DFT results

compound	symmetry	case	theory	remark	E_form [eV]
Ge8Si5C3	Cm	neutral Si vacancy (site 5 of 5), 48-atom cell, from the pure elements	vdW-DF-cx	doubtful: it includes the strain energy of another functional's geometry	2.39
Au2 Mn1 Nb1	P4/mmm	neutral Au_Mn, 32-atom cell, from the pure elements	DFT-PBEsol	-	-0.29
Ga2 Mg1 Te4	R3̄m	neutral Te_Mg, 28-atom cell, from the pure elements	r²SCAN+D3(BJ)	doubtful	3.58
Ge3 Mg2 O8	P6₃mc	neutral Liᵢ, 26-atom cell, from the pure elements	BLYP	doubtful: it includes the strain energy of another functional's geometry	-0.40
Al1 Na1 O6 Pb2	R3	neutral Na_Al, 40-atom cell, from the pure elements	DFT-r2SCAN	-	8.69
Al6 As7 Ga1	I4̄m2	neutral Hᵢ, 28-atom cell, from the pure elements	DFT-PBEsol	-	1.57
Au1 Pt5 Zn2	Pbam	neutral Zn_Pt (site 3 of 3), 32-atom cell, from the pure elements	DFT-PBEsol	-	-0.72
Be2 Mg1 P2	P3̄m1	neutral V_Be, 45-atom cell, from the pure elements	DFT-r2SCAN	-	2.16
Y4Au3Zn	Pmm2	neutral Au vacancy (site 2 of 3), 32-atom cell, from the pure elements	MACE-MPA-0 (machine-learned potential)	-	2.21
Cd2 S6 Se1 Zn5	R3m	neutral Cd_Zn (site 1 of 5), 42-atom cell, from the pure elements	r²SCAN+D3(BJ)	-	0.36
Ca2 Cl2 Ni1 O10 Te4	P1̄	neutral V_Cl, 38-atom cell, from the pure elements	SOGGA	doubtful: it includes the strain energy of another functional's geometry	2.40
La4 Sb1 Se2 Sn1	P2/m	neutral V_Sn, 32-atom cell, from the pure elements	DFT-HSE06	doubtful: it includes the strain energy of another functional's geometry	2.58
S4 Sn1 Zr1	-	neutral Sn_Zr in a sheet, 36-atom cell, from the pure elements	PET-MAD-S 1.6 (machine-learned potential)	-	4.03
Ag2 Cu5 Ni1	Pmmm	neutral Cᵢ, 32-atom cell, from the pure elements	DFT-PBEsol	-	1.38
BaMg3Ga2	P-1	neutral Ba vacancy, 36-atom cell, from the pure elements	r²SCAN+D3(BJ)-ATM	-	3.52
Ag6 Al1 Mg5	C2/m	neutral Mg_Ag (next to 6 Ag, 2 Al and 6 Mg), 24-atom cell, from the pure elements	r²SCAN+D3(BJ)-ATM	-	0.45
Ag2 S1 Se3 Si1 Sr1	P1	neutral V_Se (site 1 of 3), 32-atom cell, from the pure elements	DFT-HSE06	-	2.05
La3 Mo1 O6	R3̄	neutral V_La, 40-atom cell, from the pure elements	DFT-HSE06	not the ground state	5.02
As1 Ca1 Cu1	P31m	neutral V_Ca, 27-atom cell, from the pure elements	DFT (LDA)	doubtful: it includes the strain energy of another functional's geometry	3.86
Cd4 Hg1 S2 Se3	P1	neutral Hgᵢ, 30-atom cell, from the pure elements	r²SCAN+D4+SOC	doubtful: it includes the strain energy of another functional's geometry	1.98
ScPdZn4	F-43m	neutral Pd-on-Sc antisite, 24-atom cell, from the pure elements	DFT-r2SCAN	-	-0.09
Hg19 Rb5	I4/m	neutral Hgᵢ, 24-atom cell, Rb-rich	PET-OMat-S (machine-learned potential)	-	0.44
B3 Cs1 H8	Cmcm	neutral V_B (5-fold site), 72-atom cell, from the pure elements	SevenNet-0+D3(BJ) (machine-learned potential)	doubtful: a label or description may not fit the structure that was computed	0.76
In5GaAs3Sb3	P3m1	neutral In vacancy (site 5 of 5), 36-atom cell, from the pure elements	DFT-PBEsol	doubtful	1.93